Computed values

At the DFT (PBEsol) level, chalcopyrite silver gallium telluride (temperature: 300) shows a κ_lat,c (300 K, BTE, PBEsol) of 2.47 W/m-K. When it is measured, the thermal conductivity is 1 W/(m K) (chalcopyrite, 300 K).
At the DFT (PBEsol) level, spinel MgRh2O4 (space group Fd-3m) (temperature: 300) shows a κ_lat,c (300 K, BTE, PBEsol) of 45.56 W/m-K.
At the DFT (PBEsol) level, ZnGa4ON4 (space group R3m) (temperature: 300, grain: 20) shows a κ_lat,c (300 K, BTE, PBEsol) of 48.45 W/m-K.
According to DFT (PBEsol), zinc-blende GaN (space group F-43m) (temperature: 300, grain: 20) has a κ_lat,c (300 K, BTE, PBEsol) of 215.42 W/m-K. As measured, GaN (P63mc) has a thermal conductivity of 2 W/(cm K) (single crystal, 1e+18 carriers per cm³, along c, 298 K, n-type, laser flash).